{"formula": "bixbyite (Ia-3) In2O3 with a hydroxylated (111) face carrying bridging OH at an areal density of 3.4 nm⁻²", "case": "Si atom (in C4H12NSi; bonded to 2 H and N, and to O of the surface) of the adsorbed product of the step O-H* + SiH2(NEt2)2 → O-SiH2(NEt2)* + HNEt2, areal coverage of 0.56 per square nanometer", "xc": "HSE06 ΔSCF on r2SCAN+rVV10 geometries", "remark": "not checked against measurements; the product may have lower forms", "core-level Si 2p3/2 binding-energy shift (relative to Si bonded to 2 H and 2 N in gaseous SiH2(NEt2)2) [eV]": -0.89}
{"formula": "clean (-111)-oriented monoclinic HfO2 surface", "case": "Si atom (bonded to 3 H and N, and to O of the surface) of intact adsorbed SiH3(NiPr2), areal coverage of 0.76 per square nanometer", "xc": "PBEsol ΔSCF on r2SCAN+rVV10 geometries", "remark": "not checked against measurements; at best metastable, as a reacted form is lower", "core-level Si 2p3/2 binding-energy shift (relative to Si bonded to 3 H and N in gaseous SiH3(NiPr2)) [eV]": -0.74}
{"formula": "bare 4H-SiC(11-20)", "case": "Si atom (in ClH2Si; bonded to 2 H and Cl, and to C of the surface) of reacted SiH2Cl2 (split into ClH2Si (on C and Si) and Cl (on Si)), coverage 0.93 per nm²", "xc": "r2SCAN ΔSCF on r2SCAN+rVV10 geometries", "remark": "not checked against measurements; other products may be lower", "core-level Si 2p3/2 binding-energy shift (relative to Si bonded to 2 H and 2 Cl in gaseous SiH2Cl2) [eV]": -1.63, "initial-state part of the Si 2p3/2 shift (relative to Si bonded to 2 H and 2 Cl in gaseous SiH2Cl2) [eV]": 0.63, "final-state (screening) part of the Si 2p3/2 shift (relative to Si bonded to 2 H and 2 Cl in gaseous SiH2Cl2) [eV]": -2.26}
{"formula": "bare zinc-blende ZnS(110)", "case": "Si atom (in Cl3Si; bonded to 3 Cl, and to S of the surface) of reacted SiCl4 (split into Cl3Si (on S and Zn) and Cl (on Zn)), areal coverage of 0.82 per square nanometer", "xc": "r2SCAN ΔSCF on r2SCAN+rVV10 geometries", "remark": "not checked against measurements; other products may be lower", "core-level Si 2p3/2 binding-energy shift (relative to Si bonded to 4 Cl in gaseous SiCl4) [eV]": -2.13, "initial-state part of the Si 2p3/2 shift (relative to Si bonded to 4 Cl in gaseous SiCl4) [eV]": -0.64, "final-state (screening) part of the Si 2p3/2 shift (relative to Si bonded to 4 Cl in gaseous SiCl4) [eV]": -1.49}
{"formula": "bare NiSi (010) substrate (Pnma axes, b < a, c)", "case": "Si atom (bonded to O and 3 C) of intact adsorbed SiMe3(OH), areal coverage of 0.89 per square nanometer", "xc": "RPBE ΔSCF on r2SCAN+rVV10 geometries", "remark": "not checked against measurements; the thin slab distorts; the surface is metastable, as it has a lower form; the hole is probably overscreened in this small cell", "core-level Si 2p3/2 binding-energy shift (relative to Si bonded to O and 3 C in gaseous SiMe3(OH), after adding the adsorbate-free surface's work function) [eV]": 0.14}
{"formula": "bare Ge(100) slab with p(2×2) dimer buckling", "case": "Si atom (in C4H12NSi; bonded to 2 H and N, and to Ge of the surface) of the adsorbed product of the step SiH2(NEt2)2 → SiH2(NEt2)* + NEt2*, areal coverage of 0.78 per square nanometer", "xc": "HSE06 ΔSCF on r2SCAN+rVV10 geometries", "remark": "not checked against measurements; the product may have lower forms", "core-level Si 2p3/2 binding-energy shift (relative to Si bonded to 2 H and 2 N in gaseous SiH2(NEt2)2) [eV]": -1.24}
{"formula": "(2×2)-O/Ru(0001) (0.25 ML, hcp hollow)", "case": "Si atom (in a molecule with no bond to the surface; bonded to O and 3 C) of intact adsorbed SiMe3(OEt), areal coverage of 0.99 per square nanometer", "xc": "r2SCAN ΔSCF on r2SCAN+rVV10 geometries", "remark": "not checked against measurements; the hole is probably overscreened in this small cell", "core-level Si 2p3/2 binding-energy shift (relative to Si bonded to O and 3 C in gaseous SiMe3(OEt), after adding the adsorbate-free surface's work function) [eV]": -0.13, "final-state (screening) part of the Si 2p3/2 shift (relative to Si bonded to O and 3 C in gaseous SiMe3(OEt), after adding the adsorbate-free surface's work function) [eV]": -1.57}
{"formula": "GaAs(110) with 1 ML of OH on Ga and 1 ML of H on As (1 ML = one per top-layer atom of that element)", "case": "Si atom (in SiH3; bonded to 3 H, and to O of the surface) of the adsorbed product of the step O-H* + SiH3(NiPr2) → O-SiH3* + HNiPr2, areal coverage of 0.74 per square nanometer", "xc": "PBEsol ΔSCF on r2SCAN+rVV10 geometries", "remark": "not checked against measurements; the surface is metastable, as it has a lower form; the product may have lower forms", "core-level Si 2p3/2 binding-energy shift (relative to Si bonded to 3 H and N in gaseous SiH3(NiPr2)) [eV]": -0.67}
{"formula": "a-SiO2 with OH coverage of 4.1 nm⁻²", "case": "Si atom (in CH4Si; bonded to H and C, and to 2 O of the surface) of the adsorbed product of the step O-H* + O-SiH2Me* → (O)2SiHMe* + H2 (earlier: SiH3Me binds at O-H and loses H as H2), areal coverage of 0.69 per square nanometer", "xc": "r2SCAN ΔSCF on r2SCAN+rVV10 geometries", "remark": "not checked against measurements; one small patch, and a learned potential made the glass; the surface is metastable, as it has a lower form; the product may have lower forms", "core-level Si 2p3/2 binding-energy shift (relative to Si bonded to 3 H and C in gaseous SiH3Me) [eV]": 1.27, "initial-state part of the Si 2p3/2 shift (relative to Si bonded to 3 H and C in gaseous SiH3Me) [eV]": 1.94, "final-state (screening) part of the Si 2p3/2 shift (relative to Si bonded to 3 H and C in gaseous SiH3Me) [eV]": -0.67}
{"formula": "clean (10-10) surface of wurtzite ZnO", "case": "Si atom (in Cl2Si; bonded to 2 Cl, and to 2 O of the surface) of the adsorbed product of the step SiCl3* → SiCl2* + Cl* (earlier: Si2Cl6 dissociates at its bond to SiCl3; SiCl3 = trichlorosilyl), areal coverage of 0.75 per square nanometer", "xc": "PBEsol ΔSCF on r2SCAN+rVV10 geometries", "remark": "not checked against measurements; the product may have lower forms", "core-level Si 2p3/2 binding-energy shift (relative to Si bonded to 3 Cl and Si in gaseous Si2Cl6) [eV]": -1.26}